{"formula": "BaAgSi", "sg": "P63/mmc", "xc": "r²SCAN", "ρ_calc [g cm⁻³]": 5.40, "E_coh per atom [eV per atom]": 3.52, "density of states at the Fermi level [per eV per atom]": 0.751}
{"formula": "trigonal Be2MgP2", "sg": "#164", "xc": "r²SCAN", "ρ_calc [g cm⁻³]": 2.43, "energy above the lowest-energy combination of other phases [meV atom⁻¹]": -81, "E_coh per atom [eV per atom]": 3.79}
{"formula": "triclinic Cr3S4V", "sg": "#2", "xc": "r²SCAN", "ρ_calc [g cm⁻³]": 4.24, "energy above the lowest-energy combination of other phases [meV atom⁻¹]": 31, "E_coh per atom [eV per atom]": 4.34}
{"formula": "Cu2TiTe3", "sg": "C2/m", "xc": "GGA-PBE", "ρ_calc [g cm⁻³]": 6.45, "energy above the lowest-energy combination of other phases [meV atom⁻¹]": -21, "E_coh per atom [eV per atom]": 3.68, "density of states at the Fermi level [per eV per atom]": 0.08}